We ran harmonic transition-state theory on r2SCAN+rVV10//rev-vdW-DF2 on the loss of one Cl atom from adsorbed BH2Cl to the Ir(111) surface, leaving BH2* and Cl* (remark: the same calculation in rev-vdW-DF2 missed its lab check on barriers; the barrier may be far too high, as the path may not begin at the reactant's lowest pose; further bonds break past the saddle) and found that its lg(k_fwd/s⁻¹) at 200 °C is -0.1, its lg(k_fwd/s⁻¹) at 300 °C is 2.3, its lg(k_fwd/s⁻¹) at 400 °C is 4.1, its log10 kb (s⁻¹ per site, unit coverages) at 300 °C is -1.2 and its log10 of the fraction of gas-phase collisions with the surface that lead to reaction at 300 °C is 0.0.

We ran harmonic transition-state theory on rev-vdW-DF2 on the reaction Sc(Me-amd)3* → Sc(CH3NC(CH3)NCH2)(Me-amd)2* + H* on Al/Sc-terminated Al3Sc(111) (Me-amd: N,N'-dimethylacetamidinate) (remark: this method missed its lab check on barriers) and found that its lg(k_fwd/s⁻¹) at 200 °C is 5.3, its lg(k_fwd/s⁻¹) at 300 °C is 6.7, its lg(k_fwd/s⁻¹) at 400 °C is 7.7, its log10 kb (s⁻¹ per site, unit coverages) at 300 °C is 4.2 and its log10 of the fraction of gas-phase collisions with the surface that lead to reaction at 300 °C is 0.0.

When the elementary step Ti(CH3)Cl3* + AlCl3* → Ti(CH3)Cl2* + AlCl4* on the Al-terminated (110) surface of γ-TiAl is calculated with harmonic transition-state theory on r2SCAN+rVV10//rev-vdW-DF2 (remark: the same calculation in rev-vdW-DF2 missed its lab check on barriers; the slab's lower magnetic state isn't used; further bonds break past the saddle), the log10 of the forward rate constant in s⁻¹ at 200 °C, per site at unit coverages is 4.3, the log10 of the forward rate constant in s⁻¹ at 300 °C, per site at unit coverages is 5.8 and the log10 of the forward rate constant in s⁻¹ at 400 °C, per site at unit coverages is 6.8.

We ran harmonic transition-state theory on optB88-vdW//rev-vdW-DF2 on the reaction cyclo[C(CH2CH3)(SiCl)CHCHCHCH]* → (EtCp)* + SiCl* on Ni/Si-terminated NiSi(010) (axes b < a < c) (remark: the same calculation in rev-vdW-DF2 missed its lab check on barriers) and found that its lg(k_fwd/s⁻¹) at 200 °C is 5.6, its lg(k_fwd/s⁻¹) at 300 °C is 6.9, its lg(k_fwd/s⁻¹) at 400 °C is 7.8 and its log10 kb (s⁻¹ per site, unit coverages) at 300 °C is 2.6.